Computed values

Q: What does r²SCAN give for TiLaO3 (space group I4/mcm, no. 140)?
A: The E_f is -3.50 eV/atom.

Q: What does r²SCAN give for aluminum-site mercury (Hg_Al) (site 2 of 2) in Al2InScS6 (space group R3, no. 146) (12.5% Hg-doped)?
A: The cell length a is 6.342 angstrom, the lattice parameter c is 17.05 angstrom, the doped-site bond distance d_avg, averaged over the 6 nearest neighbours is 2.670 angstrom and the relative change in mean atomic volume is 1.993 %.

Task: estimate the PBE result for KCsTe3(110) surface (space group Cmc2_1, no. 36) (slab thickness = 13.9 Å).
Answer: E_vac − E_CBM 3.63 eV

Task: estimate the LDA result for β-Ge3N4(0001) surface (slab thickness = 6.1 Å).
Answer: E_vac − E_CBM 5.23 eV